Within DD-r²SCAN, the magnesium-vacancy pair (Mg_Hf–V_O) in m-hafnium(IV) oxide (O site, CN = 3 (Hf), d_avg = 2.08 Å, M = 0 μB (q = 0), 1 μB (q = -1), metastable at q = 0) (remark: such values missed their lab check) is found to have a vertical emission energy if radiative (electron capture at charge 0) of 0.55 eV and a vertical photoionization energy (electron release from charge -1) of 3.02 eV.
Within r2SCAN, Mo on Al's site in wurtzite AlN in P63mc (net spin 1 μB at charge +2 and 2 μB at charge +1) (remark: such energies were too low in their lab check) is found to have a vertical emission energy if radiative (electron capture at charge +2) of 3.01 eV, a vertical photoionization energy (electron release from charge +1) of 4.44 eV, a vertical emission energy if radiative (hole capture at charge +1) of 0.47 eV and a vertical photoionization energy (hole release from charge +2) of 1.90 eV.